- Sr2PH (P2_1/c): r²SCAN shifted to the HSE06 gap calculated offset of the absorption onset above the band gap 0.16 eV, direct-transition absorption onset at α = 10 × 10⁴ cm⁻¹ 2.81 eV, absorption coefficient at 589 nm from direct transitions 0.00 per μm, η_max of an ideal 0.5 μm thick solar cell (direct transitions only) 12.0 %
- AgCu3O4 (P4_2/m): r²SCAN shifted to the HSE06 gap calculated offset of the absorption onset above the band gap 0.35 eV, direct-transition absorption onset at α = 10 × 10⁴ cm⁻¹ 1.75 eV, absorption coefficient at 589 nm from direct transitions 39 per μm, η_max of an ideal 0.5 μm thick solar cell (direct transitions only) 21.5 %
- K2AgIrCl6 (R-3): r²SCAN+rVV10 shifted to the HSE06 gap calculated offset of the absorption onset above the band gap 0.29 eV, direct-transition absorption onset at α = 10 × 10⁴ cm⁻¹ 3.97 eV, absorption coefficient at 589 nm from direct transitions 0.00 per μm, η_max of an ideal 0.5 μm thick solar cell (direct transitions only) 5.6 %
- Ba3Cr2O8 (Cc): r²SCAN+U shifted to the HSE06 gap calculated offset of the absorption onset above the band gap 0.01 eV, direct-transition absorption onset at α = 10 × 10⁴ cm⁻¹ 2.48 eV, absorption coefficient at 589 nm from direct transitions 0.00 per μm, η_max of an ideal 0.5 μm thick solar cell (direct transitions only) 10.9 %
- WTe2 (P-6m2): r²SCAN shifted to the HSE06 gap + spin-orbit coupling calculated offset of the absorption onset above the band gap 0.03 eV, direct-transition absorption onset at α = 10 × 10⁴ cm⁻¹ 1.67 eV, absorption coefficient at 589 nm from direct transitions 20 per μm, η_max of an ideal 0.5 μm thick solar cell (direct transitions only) 31.2 %
- AgCrTeO6 (Cc): r²SCAN shifted to the HSE06 gap calculated offset of the absorption onset above the band gap 0.04 eV, direct-transition absorption onset at α = 10 × 10⁴ cm⁻¹ 1.91 eV, absorption coefficient at 589 nm from direct transitions 47 per μm, η_max of an ideal 0.5 μm thick solar cell (direct transitions only) 24.9 %
- LuBi2O4I (P4/mmm): r²SCAN shifted to the HSE06 gap + spin-orbit coupling calculated offset of the absorption onset above the band gap 0.35 eV, direct-transition absorption onset at α = 10 × 10⁴ cm⁻¹ 3.09 eV, absorption coefficient at 589 nm from direct transitions 0.73 per μm, η_max of an ideal 0.5 μm thick solar cell (direct transitions only) 15.7 %
- Na2Cr2TaSe6 (C2/m): r²SCAN shifted to the HSE06 gap calculated offset of the absorption onset above the band gap 0.05 eV, direct-transition absorption onset at α = 10 × 10⁴ cm⁻¹ 0.92 eV, absorption coefficient at 589 nm from direct transitions 17 per μm, η_max of an ideal 0.5 μm thick solar cell (direct transitions only) 25.0 %
- CuMnP2O7 (C2): r²SCAN+U shifted to the HSE06 gap calculated offset of the absorption onset above the band gap 0.04 eV, direct-transition absorption onset at α = 10 × 10⁴ cm⁻¹ 2.21 eV, absorption coefficient at 589 nm from direct transitions 0.00 per μm, η_max of an ideal 0.5 μm thick solar cell (direct transitions only) 12.6 %
- K3NaNp2O9 (P-3m1): r²SCAN shifted to the HSE06 gap + spin-orbit coupling calculated offset of the absorption onset above the band gap 0.20 eV, direct-transition absorption onset at α = 10 × 10⁴ cm⁻¹ 3.78 eV, absorption coefficient at 589 nm from direct transitions 0.00 per μm, η_max of an ideal 0.5 μm thick solar cell (direct transitions only) 10.7 %
- NaMgP (P4/nmm): r²SCAN shifted to the HSE06 gap calculated offset of the absorption onset above the band gap 0.02 eV, direct-transition absorption onset at α = 10 × 10⁴ cm⁻¹ 3.44 eV, absorption coefficient at 589 nm from direct transitions 0.00 per μm, η_max of an ideal 0.5 μm thick solar cell (direct transitions only) 10.4 %
- Fr2NiP2 (Cmcm): r²SCAN+rVV10 shifted to the HSE06 gap calculated offset of the absorption onset above the band gap 0.45 eV, direct-transition absorption onset at α = 10 × 10⁴ cm⁻¹ 2.31 eV, absorption coefficient at 589 nm from direct transitions 1.7 per μm, η_max of an ideal 0.5 μm thick solar cell (direct transitions only) 16.5 %
- β-InSe (P63/mmc): r²SCAN+rVV10 shifted to the HSE06 gap calculated offset of the absorption onset above the band gap 0.10 eV, direct-transition absorption onset at α = 10 × 10⁴ cm⁻¹ 3.13 eV, absorption coefficient at 589 nm from direct transitions 2.6 per μm, η_max of an ideal 0.5 μm thick solar cell (direct transitions only) 27.7 %
- AgCrZrS4 (P2): r²SCAN shifted to the HSE06 gap calculated offset of the absorption onset above the band gap 0.30 eV, direct-transition absorption onset at α = 10 × 10⁴ cm⁻¹ 2.38 eV, absorption coefficient at 589 nm from direct transitions 2.4 per μm, η_max of an ideal 0.5 μm thick solar cell (direct transitions only) 19.6 %
- RbSrSb (Pnma): r²SCAN+rVV10 shifted to the HSE06 gap calculated offset of the absorption onset above the band gap 0.19 eV, direct-transition absorption onset at α = 10 × 10⁴ cm⁻¹ 2.61 eV, absorption coefficient at 589 nm from direct transitions 0.21 per μm, η_max of an ideal 0.5 μm thick solar cell (direct transitions only) 17.3 %
- Ca5Si2As6 (Pbam): r²SCAN shifted to the HSE06 gap calculated offset of the absorption onset above the band gap 0.39 eV, direct-transition absorption onset at α = 10 × 10⁴ cm⁻¹ 2.09 eV, absorption coefficient at 589 nm from direct transitions 11 per μm, η_max of an ideal 0.5 μm thick solar cell (direct transitions only) 8.0 %
- In3SnBr5 (P2_12_12_1): r²SCAN+rVV10 shifted to the HSE06 gap calculated offset of the absorption onset above the band gap 0.13 eV, direct-transition absorption onset at α = 10 × 10⁴ cm⁻¹ 2.92 eV, absorption coefficient at 589 nm from direct transitions 0.00 per μm, η_max of an ideal 0.5 μm thick solar cell (direct transitions only) 7.2 %
- Cu2WTe4 (P-42m): r²SCAN+rVV10 shifted to the HSE06 gap calculated offset of the absorption onset above the band gap 0.72 eV, direct-transition absorption onset at α = 10 × 10⁴ cm⁻¹ 2.03 eV, absorption coefficient at 589 nm from direct transitions 15 per μm, η_max of an ideal 0.5 μm thick solar cell (direct transitions only) 13.9 %
- Sr3Mg2Cu2P4 (P-3m1): r²SCAN shifted to the HSE06 gap calculated offset of the absorption onset above the band gap 0.89 eV, direct-transition absorption onset at α = 10 × 10⁴ cm⁻¹ 2.39 eV, absorption coefficient at 589 nm from direct transitions 2.9 per μm, η_max of an ideal 0.5 μm thick solar cell (direct transitions only) 11.6 %
- LiAg3Pt2O6 (C2/m): r²SCAN shifted to the HSE06 gap calculated offset of the absorption onset above the band gap 0.46 eV, direct-transition absorption onset at α = 10 × 10⁴ cm⁻¹ 3.15 eV, absorption coefficient at 589 nm from direct transitions 0.00 per μm, η_max of an ideal 0.5 μm thick solar cell (direct transitions only) 6.5 %
- ScInSnI6 (P312): r²SCAN+rVV10 shifted to the HSE06 gap calculated offset of the absorption onset above the band gap 0.15 eV, direct-transition absorption onset at α = 10 × 10⁴ cm⁻¹ 2.72 eV, absorption coefficient at 589 nm from direct transitions 0.00 per μm, η_max of an ideal 0.5 μm thick solar cell (direct transitions only) 11.1 %
- K3CeBi3S8 (R-3m): r²SCAN+rVV10 shifted to the HSE06 gap calculated offset of the absorption onset above the band gap 0.28 eV, direct-transition absorption onset at α = 10 × 10⁴ cm⁻¹ 3.22 eV, absorption coefficient at 589 nm from direct transitions 0.00 per μm, η_max of an ideal 0.5 μm thick solar cell (direct transitions only) 11.5 %
- Ag2CuHgCl6 (P1): r²SCAN+rVV10 shifted to the HSE06 gap calculated offset of the absorption onset above the band gap 0.11 eV, direct-transition absorption onset at α = 10 × 10⁴ cm⁻¹ 2.23 eV, absorption coefficient at 589 nm from direct transitions 0.00 per μm, η_max of an ideal 0.5 μm thick solar cell (direct transitions only) 18.1 %
- Tl3LaY2Te6 (C2/m): r²SCAN+rVV10 shifted to the HSE06 gap calculated offset of the absorption onset above the band gap 1.31 eV, direct-transition absorption onset at α = 10 × 10⁴ cm⁻¹ 2.95 eV, absorption coefficient at 589 nm from direct transitions 0.020 per μm, η_max of an ideal 0.5 μm thick solar cell (direct transitions only) 5.5 %